According to r²SCAN, a Co interstitial defect in orthorhombic Hf2B3 (space group Cmcm) has a change in total magnetic moment of the cell on adding one Co atom of 0.00 Bohr magnetons.
At the r²SCAN level, a Co interstitial defect in monoclinic ZrNb5C6 (space group C2/m) shows a change in total magnetic moment of the cell on adding one Co atom of 0.00 Bohr magnetons.
According to r²SCAN, a Co interstitial defect in monoclinic Fe7Ni3 (space group C2/m) has a change in total magnetic moment of the cell on adding one Co atom of 1.84 Bohr magnetons.